DFT results

When Hf3NbO8 (P4/mmm) is calculated with MACE-MPA-0 (machine-learned potential), the formation energy per atom is -3.37 eV/atom. When Al4NPAs2 (I-4) is calculated with PBEsol, the formation energy per atom is -0.61 eV/atom. When double perovskite Ba2CoWO6 is calculated with PBEsol, the formation energy per atom is -2.42 eV/atom. When γ-VH2 (Fm-3m) is calculated with PBEsol, the Voigt-Reuss-Hill Poisson ratio ν_VRH is 0.281, the polycrystalline longitudinal sound velocity is 8.124 km s⁻¹, the polycrystalline shear wave velocity is 4.486 km s⁻¹ and the elastic-constant Debye temperature TD is 818.0 K.